| formula | space group | method | DOS(EF) [per eV per atom] |
|---|---|---|---|
| Ag4SO4 | I-42m, tetragonal | r²SCAN | 0.021 |
| Ga3La2Si | P-6m2, hexagonal | r²SCAN | 0.37 |
| ScS | P63/mmc, hexagonal | r²SCAN | 0.54 |
| Sc3Ag2Al | P4/mmm | r²SCAN | 0.53 |
| YIrGa4 | Pmma | r²SCAN | 0.28 |
| RuY3La | Cm, monoclinic | r²SCAN | 0.83 |
| Mn2Mo | Fd-3m, cubic | r²SCAN | 0.66 |
| Zn2IrTi | Pmmn, orthorhombic | r²SCAN | 0.40 |